Calculated properties

Sr2GaSn6 (Amm2)
functional: DFT-r2SCAN
reflectivity for light of wavelength 450 nm: 57 %
reflectivity for light of wavelength 550 nm: 62 %
reflectivity for light of wavelength 633 nm: 64 %
reflectivity for light of wavelength 650 nm: 64 %

YSbF$_8$ (No. 11)
functional: DFT-r2SCAN
Bader volume averaged over Y sites: 12.0 Å^3
Bader volume averaged over Sb sites: 8.2 Å^3
Bader volume averaged over F sites: 14.3 Å^3

Mg3RhGa2 (Immm)
functional: DFT-r2SCAN
elastic shear modulus: 27.9 GPa
Young's modulus: 74.3 GPa
Poisson's ratio ν: 0.33
density ρ: 4.89 g/cm³
modulus of hydrostatic compression: 73.5 GPa
universal anisotropic index: 4.5

Hf2TiNi3PdAs4 (Pm)
functional: DFT-r2SCAN
g(E$_F$): 0.17 per eV per atom

GaNiNb$_4$ (No. 124)
functional: DFT-r2SCAN
Re(ε) at 633 nm: -2.5
optical dielectric constant (imaginary part, 633 nm): 30

Zr2TiGa (P4/mmm)
functional: DFT-r2SCAN
Ti NQCC (absolute value): 0.290 MHz
highest pure quadrupole resonance frequency of titanium: 0.062 MHz
electric field gradient V$_{zz}$ at Ga: -1.17 ×10²¹ V/m²
asymmetry parameter η of the Ga EFG tensor: 0.00
Ga NQCC (absolute value): 4.82 MHz
highest pure quadrupole resonance frequency of gallium: 2.41 MHz

Mg$_3$TeSe$_2$ (No. 9)
functional: r2SCAN+rVV10 shifted to the HSE06 gap
direct optical absorption onset E$_{onset}$ at 1 μm⁻¹: 3.39 eV
calculated blueshift of the absorption onset from the bandgap: 0.15 eV
direct optical absorption onset E$_{onset}$ at 10 μm⁻¹: 4.43 eV
α at 589 nm (direct transitions only): 0.00 per μm
ideal solar cell efficiency for a 0.5 μm thick absorber with direct absorption only: 1.9 %

ScCu4In (F-43m)
functional: DFT-r2SCAN
remark: metallic, and in good metals electrons carry most of the heat
bulk/shear modulus ratio: 1.89
speed of longitudinal sound waves: 5.23 km/s
sound velocity v$_T$ (shear mode): 2.92 km/s
Debye velocity: 3.25 km/s
Debye temperature T$_D$: 397 K
κ$_{ph}$,min: 1.0 W/m-K

In$_4$CdMgS$_8$ (No. 160)
functional: DFT-HSE06
calculated smallest direct band-gap energy E$_g$,dir: 1.75 eV
calculated E$_g$^SOC: 1.69 eV

IrCoMn$_2$Ti$_2$Ge$_2$ (No. 115)
functional: DFT-r2SCAN
lightness in the CIE L*a*b* color space: 80
CIE 1976 a* coordinate: -1
CIELAB b*: -2
chroma in the CIE L*a*b* colour space: 2

SeF (P1)
functional: r2SCAN+rVV10
volume per atom: 20.4 Å³ per atom

PbPuRuO6 (P-31c)
functional: DFT-r2SCAN
DOS effective mass m$_d$* of the conduction band: 26 m0
N$_c$ at 300 K: 3.3e+21 cm^-3
ΔE to next CB (same spin): 0.00 eV
hole effective mass m$_p$*: 4.1 m0
density-of-states mass m$_d$* for holes: 5.3 m0
effective density of states in the valence band at 300 K: 3e+20 cm^-3